DFT results

monoclinic zirconia (space group P2<sub>1</sub>/c), H<sub>i</sub> center, charge +1, C1 symmetry; PBEsol at r²SCAN's lattice; H-O bond distance at the defect site: 0.997 Å; d(H···O) from the defect H to the closest acceptor it faces: 1.887 Å
a-InGaZnO (In:Ga:Zn = 1:3:6), O atom (bonded to 2 Ga and 2 Zn; 2.63 Å from the defect) at an O vacancy holding one H (charge +1; as H on metal; the missing O was bonded to 1 In, 1 Ga and 2 Zn; nearest metals Ga at 1.9 Å, Zn at 2.0 Å, Zn at 2.4 Å, In at 2.8 Å and Zn at 3.6 Å); r2SCAN (remark: such values missed their lab check; a learned potential made the glass); ¹⁷O C_Q: -3.09 MHz; asymmetry η<sub>Q</sub> of the quadrupole coupling tensor: 0.63
wurtzite GaN with Si on 6.25% of the cation sites and compensating vacancies on 2.08% of the cation sites, stress-free, one quasi-random Ga44Si3N48 cell, single domain; r²SCAN+rVV10; clamped-ion e33: -0.83 C m⁻²; internal-relaxation part of the piezoelectric stress coefficient e33: 1.65 C m⁻²; clamped-ion elastic constant C33: 474 GPa
single Bi atom on freestanding 1T-ZrS<sub>2</sub> monolayer with one S vacancy in the top S layer, where it lands from above; r²SCAN+rVV10 (remark: this method missed its lab check); z − z<sub>mid</sub>, with z<sub>mid</sub> the mid-plane of the sheet: 2.16 Å
TiN(111) with NH adsorbed at 100% of the lattice positions that the next N atoms would occupy, Cl atom (in Cl3Ti; bonded to Ti; accepting an H bond from N; Cl-Ti 2.31 Å; one of 2 alike) of the adsorbed product of the step N-H* + TiCl4 → N-TiCl3* + HCl, coverage 1.08 per nm²; r²SCAN+rVV10 (remark: an idealized termination; the product may have lower forms); length of the hydrogen bond accepted from nitrogen, measured between H and the acceptor: 2.18 Å; vertical position with respect to the top non-H surface atom prior to adsorption: 2.7 Å
gaseous Al(NMe3)H3, from the crystal with space group R3m, 1 formula unit per primitive cell, hypothetical packing copied from the Ga analogue; rev-vdW-DF2; total dipole moment μ<sub>tot</sub>: 5.20 D; lowest vibrational frequency in the harmonic approximation: 150 cm^-1; mean Al-N bond length: 2.065 Å
copper (space group Fm-3m), F_Cu–P_Cu defect pair, 108-site supercell, 3.05 Å apart, on lattice sites 2.53 Å apart, sharing no host neighbours; RPBE on rescaled r²SCAN geometries (remark: the same calculation in r2SCAN missed its lab check on indium's pairs in Cu and Ag); binding energy (positive for attraction): 0.248 eV
β-silicon nitride, Ge<sub>Si</sub>–V<sub>N</sub> pair, charge 0, spin 1/2, on the N site with 3 Si at a mean 1.73 Å, about Cs symmetry, nucleus: Ge with 3 N at 1.90 to 1.95 Å, part of the defect, 2.71 Å from the atom with the most spin; DD-PBE0 on HSE06 geometries; ⁷³Ge quadrupolar coupling constant: 31.1 MHz; Voronoi atomic spin population ρ: 0.090 electrons
single Fe atom on free-standing ML 1H-MoS<sub>2</sub> with an in-plane S divacancy, both vacancies in the top face at adjacent sites; rev-vdW-DF2 on r²SCAN+rVV10 geometries (remark: not checked against measurements; assumes that the spin changes freely); through-layer migration barrier for an atom landing on the upper face, relative to its landing site: 2.44 eV; activation energy for passing through the sheet from below, starting from the landing site: 0.92 eV
bare W(110) surface, reaction [C2H3O2]* + Hf(MeCp)2Me(OMe) → Me* + [C2H3O2]Hf(MeCp)2(OMe)* (Hf(MeCp)2Me(OMe) = methoxo(methyl)bis(methylcyclopentadienyl)hafnium) at a full inhibitor layer of acetic acid (bound by AcOH → C2H3O2* + ½ H2; 7.4 per nm²), less one molecule per cell,, 1.48 nm² cell; r²SCAN+rVV10 (remark: not checked against measurements; from a constrained structure, not a true saddle); TS energy relative to separated reactants: 3.96 eV; surface reaction barrier starting from the adsorbed state: 4.50 eV
F on O's site in amorphous InGaZnO4 (cooled at 3 K/ps), at an O site originally bonded to Ga at 1.84 Å, In at 2.06 Å, In at 2.12 Å, Fermi level at the conduction band minimum, against ½F2 and ½O2; HSE06 (relaxed in HSE06) (remark: a learned potential made the glass; not checked against measurements; one site in one model); formation energy in charge state +1: -0.55 eV; formation energy in charge state -1: 1.00 eV
gas-phase dissociative electron attachment e⁻ + SiMe3 → SiMe2 + CH3⁻; CCSD(T)//ωB97X-D3(BJ) (remark: not checked against measurements); thermochemical reaction threshold ΔE(0 K): 2.59 eV
Cu3Sn (space group P63/mmc), r2SCAN structure; r²SCAN + spin-orbit coupling; areal ballistic conductance for transport normal to the (0001) plane: 0.714 ×10¹⁵ S/m²; areal ballistic conductance for transport normal to the (10-10) plane: 0.734 ×10¹⁵ S/m²; areal ballistic conductance for transport normal to the (11-20) plane: 0.753 ×10¹⁵ S/m²; areal ballistic conductance for transport normal to the (10-11) plane: 0.765 ×10¹⁵ S/m²
pristine Mo(110), ordered monolayer of the thiol C11H24OS (R-SH → RS* + ½ H2, R = 11-hydroxyundecyl), 3.58 molecules per nm², 1 per cell; r²SCAN+rVV10 on rev-vdW-DF2 geometries (remark: not checked against measurements); ΔE<sub>rxn</sub> per molecule (vs uncoated surface + gas, negative if favourable): -3.67 eV; work function Φ of the uncoated substrate: 4.76 eV
boron nitride (space group F-43m), N<sub>B</sub> center, in its lowest form at each charge; HSE06 (remark: not checked against measurements); (+2/+1) level relative to the valence band maximum: 1.53 eV; pressure coefficient of ε(+2/+1) − E<sub>V</sub>: 9 meV/GPa; linear pressure coefficient of E<sub>CBM</sub> − ε(+2/+1): -6 meV/GPa
bare NiSi(010), in the setting Pnma, whose b is the shortest axis, N atom (bonded to 2 H, and to Si of the surface) of intact adsorbed NH2, coverage 0.89 per nm²; RPBE ΔSCF on r²SCAN+rVV10 geometries (remark: not checked against measurements; the thin slab distorts; the surface is metastable, as it has a lower form); ΔBE(N 1s) vs. N bonded to 3 H in gas-phase NH<sub>3</sub>, after adding the work function Φ of the adsorbate-free surface: -3.08 eV
the aqueous cleavage of the Si-Ge bond of SiH2(OH)-Ge(GeH3)3 (a cluster model of SiGe) by HF, 3 further explicit waters, etchant at 1 mol/L, associative path; ωB97M-V/SMD//B3LYP-D4 (remark: this method missed its lab check; ωB97M-V's barriers for Ge and SiGe are far above those from measured etch rates); Gibbs free energy of activation ΔG‡ at 25 °C for the greatest climb from the reactants or any previously reached minimum: 54.6 kJ/mol; lg(k/s⁻¹) per bond from Eyring theory at 25 °C and c(etchant) = 1 mol/L: 3.2; base-10 logarithm of the second-order rate constant per bond in L/(mol·s) from the Eyring equation at 25 °C and infinite dilution: 3.2
an intermediate of the gas-phase oxidative addition Ir(MeCp) + CH4 → IrH(MeCp)(CH3), triplet, with both the old and the new bonds; ωB97M-V//ωB97X-D3(BJ) (remark: not checked against measurements; strong spin-orbit coupling is left out); enthalpy relative to the separated reactants at 298 K: -74.9 kJ/mol
Mn–Lu pair (neutral atoms, isolated), lowest electronic state found, relative to the separate atoms; scalar-relativistic LDA (remark: not checked against measurements); E<sub>int</sub> at R = 0.3 Å: 9774.1 eV; E<sub>int</sub> at R = 0.35 Å: 6485.9 eV; E<sub>int</sub> at R = 0.4 Å: 4384.5 eV; E<sub>int</sub> at R = 0.45 Å: 3030.6 eV; E<sub>int</sub> at R = 0.5 Å: 2151.1 eV; E<sub>int</sub> at R = 0.6 Å: 1151.3 eV
Si(100)(2×1) with two F atoms per dimer (one on each Si), etch step (*Si)2(*SiF)SiF + MeOH(g) → (*Si)2(*SiF)Si(OCH3) + HF(g) (MeOH replacing F), 1.18 nm² cell; transition-state theory on HSE06-D3(BJ)//r²SCAN+rVV10 with a ωB97M-V cluster correction (remark: r2SCAN+rVV10 missed its lab check on barriers); log10 of the reaction rate per free site in s⁻¹ from the gas phase at 1 Torr and 25 °C: -4.9; log10 of the reaction rate per free site in s⁻¹ from the gas phase at 1 Torr and 250 °C: -2.1; log10 of the reaction rate per free site in s⁻¹ from the gas phase at 1 Torr and 600 °C: -0.5; log₁₀[k(25 °C)/s⁻¹] for reaction from the adsorbed complex: -1.5; log₁₀[k(250 °C)/s⁻¹] for reaction from the adsorbed complex: 4.4; log₁₀[k(600 °C)/s⁻¹] for reaction from the adsorbed complex: 7.5
a-InGaZnO (In:Ga:Zn = 2:1:2), In atom (neighbours O at 2.05, 2.13, 2.20 and 2.23 Å; nearest metal Zn at 2.82 Å; 2.13 Å from the defect) with the most spin in its sphere at an O vacancy holding one H (charge 0; as H on metal; the missing O was bonded to 2 In and 1 Zn; nearest metals Zn at 1.8 Å, In at 2.1 Å, In at 2.4 Å, Zn at 2.9 Å and Ga at 3.6 Å); r2SCAN (remark: a learned potential made the glass; this form is never the stable one in HSE06); spin-up minus spin-down s-electron count in the atomic PAW sphere: 0.096 electrons; p-orbital spin population in the atom's PAW sphere: 0.085 electrons; local d spin magnetization in the PAW sphere: 0.009 electrons
amorphous SiO2 with 4.1 Si-CH3 per nm², etch step (*O)3Si(CH3) + HF(g) → (*O)3SiF + CH4(g) (HF replacing CH3), at a site where one Si atom starts bonded to O at 1.62, O at 1.64, O at 1.67, C at 1.85 Å, 1.45 nm² cell; r²SCAN+rVV10 (remark: may include the release of crowding strain; one patch of a glass that a learned potential made; one site of one small amorphous model); zero-point correction to ΔE<sub>r</sub>, non-interacting reactants to non-interacting products: 0.04 eV
CoCp2 adsorbed on bare RuAl(110), coverage 1.00 per nm², intact; r²SCAN+rVV10 (remark: partly dissociated, with a bond stretched by over 18%; at best metastable, as a reacted form is lower in r2SCAN+rVV10); shortest bond from adsorbate Co to surface Ru: 2.86 Å; shortest bond from adsorbate Co to surface Al: 2.60 Å; shortest bond from adsorbate C to surface Ru: 2.10 Å; shortest bond from adsorbate H to surface Ru: 1.81 Å; largest Δr(Co–C) upon adsorption: 0.693 Å; largest Δr(C–H) upon adsorption: 0.134 Å
H-transfer step from adsorbed CH<sub>2</sub>COH to the Ni(111) surface, CH<sub>2</sub>COH* → CHCOH* + H*; r²SCAN+rVV10//rev-vdW-DF2 (remark: not checked against measurements); reaction energy at infinite separation of the adsorbed species: -0.61 eV
wurtzite AlN with Zr on 12.5% of the cation sites and compensating vacancies on 4.17% of the cation sites, stress-free, one quasi-random Al40Zr6N48 cell, single domain; HSE06 (remark: not checked against measurements); piezoelectric coefficient e<sub>33</sub>: 2.36 C m⁻²; piezoelectric coefficient e<sub>31</sub>: -0.56 C m⁻²; piezoelectric coefficient e<sub>15</sub>: -0.26 C m⁻²; effective e<sub>31</sub> of a clamped film: -1.57 C m⁻²
Bi<sub>2</sub>Ir (space group P2<sub>1</sub>/c), r2SCAN structure, axes b < a < c; HSE06 + Boltzmann transport with a constant relaxation time (remark: the same calculation in r2SCAN missed its lab check on Hall coefficients for a constant mean free path; without dispersion, so weakly bound layers or chains may lie too far apart; its Fermi surface is small, so slight doping could change this greatly; so anisotropic that a polycrystal's value can lie far from the mean); ordinary R<sub>H</sub> at 295 K (low-field limit, directional average, negative if electron-like): 58.9 ×10⁻¹⁰ m³/C
aminated monoclinic HfO2(001), with 3.8 bridging NH2 and 3.8 bridging OH per nm², C atom (bonded to 3 H and C) of intact adsorbed EtSH, coverage 0.95 per nm²; r²SCAN on r²SCAN+rVV10 geometries (remark: the surface is metastable, as it has a lower form); C Bader charge (ground state): 0.02 e; C Bader charge (core-hole state, incl. hole charge): -1.08 e; adsorbate Bader electron gain in the core-hole state (overstates charge transfer): 0.10
cubic indium oxide, Cd<sub>In</sub> center, charge -1, on the In site with 6 O at 2.13 to 2.23 Å; r2SCAN (remark: such values missed their lab check); initial-state O 1s BE shift vs. the perfect crystal (avg. of 2 atoms, 2.2 Å from defect center): -0.63 eV; initial-state O 1s BE shift vs. the perfect crystal (avg. of 4 atoms, 2.3 Å from defect center): -0.64 eV
amorphous TiO<sub>2</sub> with 4.1 OH/nm², tetrakis(tert-butoxo)hafnium adsorbed, 1.46 nm² cell; r²SCAN+rVV10 (remark: crowded by its periodic images; one patch of a glass that a learned potential made); closest Hf···O contact, Hf of the molecule to O of the surface: 2.13 Å; closest O···Ti contact, O of the molecule to Ti of the surface: 2.00 Å; maximum Hf-O bond strain in the molecule on adsorption: 15 %; Bader charge of the adsorbate: 0.15 e
bare a-Al<sub>2</sub>O<sub>3</sub>, reaction Al(acac)* + Hacac(g) → Al(acac)2* + H* (on O) at a top Al atom (originally bonded to 3 O), 1.11 nm² cell; rev-vdW-DF2//r²SCAN+rVV10 (remark: not checked against measurements; a state may be metastable; one patch of a glass that a learned potential made); ΔE<sub>rxn</sub> for the ligand-uptake step: -1.64 eV
bare GaAs(110), adsorbed product of the step Hf(NMe2)4 → Hf(NMe2)3* + NMe2*, coverage 0.74 per nm²; r²SCAN on r²SCAN+rVV10 geometries (remark: the product may have lower forms); ΔE<sub>vac</sub> relative to the adsorbate-free surface: -1.21 eV
CHC* → CH* + C* on Ru/Si-terminated RuSi(110) (CsCl structure); optB88-vdW//rev-vdW-DF2 (remark: the same calculation in rev-vdW-DF2 missed its lab check; a much lower path may exist); activation energy from the adsorbed reactant: 1.51 eV